DFT results

Formula & Symmetry & Case & Method & Remark & Result \\
\hline
H migration (outward) at Al₃Ti(110) (Al termination) & - & 1.4 H atoms/nm², from the lowest-energy site at a depth of 2.15–4.3 Å to the lowest-energy site within 2.15 Å below the surface & RPBE on rescaled rev-vdW-DF2 geometries & not checked against measurements & overall activation barrier Ea (not ZPE-corrected) 0.21 eV \\
an extra In atom in amorphous silicon oxycarbide with 9% C and no H & - & charge +3, Fermi level at mid-gap, mean over cells' lowest sites & r2SCAN+rVV10 on r2SCAN geometries & not checked against measurements; the glass is a bond-switching model & solution energy referenced to bulk In 6.01 eV; solution energy relative to a free In atom 3.37 eV \\
gaseous MgCp(SiH3) & - & - & PBE0-D3(BJ) & - & Mg-L bond length (L bound through C) 2.316 angstrom; Mg-L bond length (L bound through Si) 2.556 angstrom; q(Mg) of the central atom, IAO 1.44 e; Bader partial charge on the Mg centre 1.55 e \\
titanium(III) nitride (TiN) & Fm3̄m, no. 225 & Ni substitutional on N (Ni_{N}) & PBEsol on r2SCAN geometries & not checked against measurements & E_sol(Ni) vs. bulk Ni and N₂ 5.38 eV \\
gas-phase reaction ZnEt2(SMe2) → ZnEt2 + Me2S & - & - & ωB97M(2)//PBE0-D3(BJ) & not checked against measurements & bond dissociation energy at 298 K (as an enthalpy) 28.8 kJ mol⁻¹ \\
4H-carborundum & - & Cu substitutional on Si (Cu_{Si}), Si_h site, net magnetic moment 1 μB when the charge is -2 and 0 μB when it is -3 & r2SCAN + one-dimensional multiphonon theory with HSE06 coupling & such values missed their lab check badly, and real capture can be far faster & σn (direct multiphonon, 300 K, q = -2) 2.1e-19 cm² \\
(0001)-oriented GaN with an otherwise H-terminated surface and one Si in place of the nearest top atom of the same kind that is not bound to the reacting site & - & reaction NH2* + H* → NH3(g) (recombinative desorption) at two neighbouring top atoms (Ga-NH2 and Ga-H), fractional H surface coverage 0.75, slab supercell with 1.05 nm² surface area per side & RPBE//r2SCAN+rVV10 & not checked against measurements; the surface rearranged as it relaxed & energy change of reaction, final state = separated products 1.97 eV; ΔE(ads. products), pre-desorption reaction energy 1.06 eV; E_des of the gaseous product 0.91 eV \\
wurtzite Al0.75Sc0.25N with As on 4.17% of the anion sites & - & stress-free, one quasi-random Al36Sc12N46As2 cell & r2SCAN+rVV10 & not checked against measurements & lattice parameter a 3.256 angstrom; c-axis lattice parameter 5.043 angstrom \\
[Ta(HCO₃)(OH)₄(H₂O)] dissolved in water & - & octahedral, singlet, ligand bound by 1 O, protonated at O; ligand, in any protonation state: carbonate & ωB97M-V/SMD//B3LYP-D4 with 12 explicit outer waters & - & combined IAO charge of all outer-sphere H2O molecules 0.18 e \\
V_Sc on ScSi(110) (CrB prototype, Si termination) & - & bulk-truncated surface, most stable termination & RPBE & the same calculation in r2SCAN missed its lab check on pure metals' adatoms; its lowest form is 2 × Si vacancy plus Sc vacancy plus 2 × Si adatom; a lower path may exist; a lower form of the defect may exist; uses lower magnetic states in which it wasn't relaxed; this ideal face wouldn't be stable in equilibrium & migration barrier along [001] 1.97 eV; Arrhenius activation energy for diffusion (formation + migration) in direction [001], stoichiometric material at 300 °C 3.11 eV; saddle-point energy for migration along [001] relative to the path's lowest metastable state 1.20 eV; ETS − E(unreconstructed defect) for migration along [001] 1.16 eV; hopping barrier across [001] 5.94 eV; activation energy for diffusion perpendicular to [001] (formation + migration), stoichiometric crystal at 300 °C 7.08 eV \\
Re_5 cluster on the clean α-Al₂O₃(0001) surface & - & lowest-energy structure lying parallel to the surface & r2SCAN+rVV10 & the flat form isn't level & minimum Re–Re distance within the cluster 2.23 angstrom; d_min(O_surf) 2.04 angstrom; overall charge state of the cluster from Bader charge analysis -0.11 e; Hirshfeld net spin population N↑ − N↓ of the cluster 1.1 Bohr magnetons; E_adh (vs. isolated cluster at its as-adsorbed geometry, positive if bound) 8.42 eV \\
HfSiO4 & I41/amd & B on Si's site, charge +1, spin 1, about C2v symmetry, nucleus: O with 1 B at 1.55 Å and 2 Hf at 2.32 to 2.46 Å, with the most spin, mean of 2 alike & DD-PBE0 on HSE06 geometries & a lower, rearranged state exists & isotropic part of the ¹⁷O hyperfine tensor -27.1 MHz; oxygen-17 anisotropic hyperfine constant b, defined by A∥ = a + 2b -64.8 MHz; electric quadrupole interaction constant eQV_zz/h of O-17 -13.5 MHz; local spin population from Voronoi analysis 0.858 electrons \\
transition state for the gas-phase addition reaction WOF₄ + HCl → W(OH)ClF₄ & - & on the singlet surface & ωB97X-D3(BJ) & - & breaking hydrogen–chlorine bond distance 1.50 angstrom; breaking-bond H-Cl MBO 0.57; length of the forming W–Cl bond 2.58 angstrom; Mayer bond order of the incipient W···Cl bond 0.58; length of the forming H–O bond 1.29 angstrom; Mayer bond order of the incipient H···O bond 0.34 \\
one hydrogen atom incorporated on the aluminum sublattice of Al₃Sc at 4.9 Å below the Al/Sc-terminated (111) face & - & H sits at the side of the vacancy, whose formation is included & BEEF-vdW on rescaled rev-vdW-DF2 geometries & the same calculation in rev-vdW-DF2 missed its lab check on pure metals & substitution energy (H taken from gaseous ½ H2, Al returned to solid Al) 1.79 eV \\
the reaction MoCp(CO)2(NO)* → Mo(cyclo[CCHCHCHCH])(CO)2(NO)* + H* on Mo(110) precovered with 1.7 (Cp) per nm² & - & 1.75 nm² cell & rev-vdW-DF2 & this method missed its lab check on clean surfaces' barriers; an adsorbed state may be short-lived; it may split as it lands; the barrier may be too high, as the path starts above the reactants' lowest state & energy barrier for the surface reaction from the adsorbed initial state 2.33 eV \\
adsorbate-free Co(0001) surface & - & ordered monolayer of the thiol C12H23F3S (R-SH → RS* + ½ H2, R = 12,12,12-trifluorododecyl), packing density 3.81 molecules/nm², 1 per supercell & BEEF-vdW on rev-vdW-DF2 geometries & not checked against measurements & ΔE_rxn per molecule (vs uncoated surface + gas, negative if favourable) -1.98 eV; work function Φ of the uncoated substrate 5.14 eV \\